* ordered Sn0.75Ge0.25Se (space group Pm), temperature: 300: Boltzmann equation in r2SCAN+rVV10 Tr(κL)/3 at room temperature from DFT (r2SCAN) and the Boltzmann transport equation 1.72 W m⁻¹ K⁻¹, lowest directional κL at room temperature (r2SCAN, phonon BTE) 0.79 W m⁻¹ K⁻¹, κL anisotropy (max/min) at room temperature from the r²SCAN phonon BTE 3.87, ⟨Γ/ω⟩ (phonon BTE, r2SCAN, 300 K) 1.75 %, fraction of the phonon thermal conductivity carried by interband tunneling at room temperature (r2SCAN BTE) 4.91 %
* AgCu2VSe4 (space group P-42m), temperature: 300: Boltzmann equation in r2SCAN Tr(κL)/3 at room temperature from DFT (r2SCAN) and the Boltzmann transport equation 3.50 W m⁻¹ K⁻¹, lowest directional κL at room temperature (r2SCAN, phonon BTE) 2.54 W m⁻¹ K⁻¹, κL anisotropy (max/min) at room temperature from the r²SCAN phonon BTE 1.57, ⟨Γ/ω⟩ (phonon BTE, r2SCAN, 300 K) 2.20 %, fraction of the phonon thermal conductivity carried by interband tunneling at room temperature (r2SCAN BTE) 1.58 %
* HgCd2ZnSb4 (space group P2_1), temperature: 300: Boltzmann equation in r2SCAN Tr(κL)/3 at room temperature from DFT (r2SCAN) and the Boltzmann transport equation 0.33 W m⁻¹ K⁻¹, lowest directional κL at room temperature (r2SCAN, phonon BTE) 0.33 W m⁻¹ K⁻¹, κL anisotropy (max/min) at room temperature from the r²SCAN phonon BTE 1.05, ⟨Γ/ω⟩ (phonon BTE, r2SCAN, 300 K) 7.67 %, fraction of the phonon thermal conductivity carried by interband tunneling at room temperature (r2SCAN BTE) 42.57 %
* PbZnO2 (space group Pbca), temperature: 300: Boltzmann equation in r2SCAN Tr(κL)/3 at room temperature from DFT (r2SCAN) and the Boltzmann transport equation 0.92 W m⁻¹ K⁻¹, mean relative phonon linewidth at room temperature (r2SCAN) 6.1 %, wave-like tunneling fraction of the lattice thermal conductivity at room temperature calculated with r2SCAN 49 %